{"formula": "RbTlWS₄", "sg": "No. 11", "xc": "r2SCAN+rVV10", "main component V_zz of the EFG tensor at W [×10²¹ V/m²]": 4.58, "tungsten electric field gradient (EFG) asymmetry parameter": 0.38}
{"formula": "Ba₂NiRhIn₄", "sg": "No. 38", "xc": "r2SCAN", "main component V_zz of the EFG tensor at Ni [×10²¹ V/m²]": 2.77, "nickel electric field gradient (EFG) asymmetry parameter": 0.61, "Ni quadrupolar coupling constant C_Q (absolute value) [MHz]": 10.9, "highest nuclear quadrupole resonance frequency of nickel [MHz]": 5.76, "main component V_zz of the EFG tensor at Rh [×10²¹ V/m²]": 7.19, "rhodium electric field gradient (EFG) asymmetry parameter": 0.10}
{"formula": "LaPdCuGa₂", "sg": "No. 119", "xc": "r2SCAN", "main component V_zz of the EFG tensor at La [×10²¹ V/m²]": 0.25, "lanthanum electric field gradient (EFG) asymmetry parameter": 0.00, "La quadrupolar coupling constant C_Q (absolute value) [MHz]": 1.24, "highest nuclear quadrupole resonance frequency of lanthanum [MHz]": 0.267, "main component V_zz of the EFG tensor at Pd [×10²¹ V/m²]": 5.27, "palladium electric field gradient (EFG) asymmetry parameter": 0.00}
{"formula": "MgCuIn₃", "sg": "No. 14", "xc": "r2SCAN", "main component V_zz of the EFG tensor at Mg [×10²¹ V/m²]": 0.91, "magnesium electric field gradient (EFG) asymmetry parameter": 0.85, "Mg quadrupolar coupling constant C_Q (absolute value) [MHz]": 4.38, "highest nuclear quadrupole resonance frequency of magnesium [MHz]": 1.19, "main component V_zz of the EFG tensor at Cu [×10²¹ V/m²]": -0.73, "copper electric field gradient (EFG) asymmetry parameter": 0.26}
{"formula": "ZrRuAl2", "sg": "P4/mmm", "xc": "r2SCAN", "main component V_zz of the EFG tensor at Zr [×10²¹ V/m²]": 1.51, "zirconium electric field gradient (EFG) asymmetry parameter": 0.00, "Zr quadrupolar coupling constant C_Q (absolute value) [MHz]": 6.41, "highest nuclear quadrupole resonance frequency of zirconium [MHz]": 1.92, "main component V_zz of the EFG tensor at Ru [×10²¹ V/m²]": 2.67, "ruthenium electric field gradient (EFG) asymmetry parameter": 0.00}
{"formula": "Mg₃Rh₂CuIn₃", "sg": "No. 189", "xc": "r2SCAN", "main component V_zz of the EFG tensor at Mg [×10²¹ V/m²]": 1.15, "magnesium electric field gradient (EFG) asymmetry parameter": 0.85, "Mg quadrupolar coupling constant C_Q (absolute value) [MHz]": 5.51, "highest nuclear quadrupole resonance frequency of magnesium [MHz]": 1.49, "main component V_zz of the EFG tensor at Rh [×10²¹ V/m²]": 0.95, "rhodium electric field gradient (EFG) asymmetry parameter": 0.00}
{"formula": "BiTcO4F", "sg": "C2/m", "xc": "r2SCAN", "main component V_zz of the EFG tensor at Bi [×10²¹ V/m²]": 4.73, "bismuth electric field gradient (EFG) asymmetry parameter": 0.74, "Bi quadrupolar coupling constant C_Q (absolute value) [MHz]": 48.3, "highest nuclear quadrupole resonance frequency of bismuth [MHz]": 7.68, "main component V_zz of the EFG tensor at Tc [×10²¹ V/m²]": -13.1, "technetium electric field gradient (EFG) asymmetry parameter": 0.54}
{"formula": "La₄Ni₅Cu₂", "sg": "No. 10", "xc": "r2SCAN", "main component V_zz of the EFG tensor at Cu [×10²¹ V/m²]": 7.07, "copper electric field gradient (EFG) asymmetry parameter": 0.91, "Cu quadrupolar coupling constant C_Q (absolute value) [MHz]": 37.6, "highest nuclear quadrupole resonance frequency of copper [MHz]": 21.3}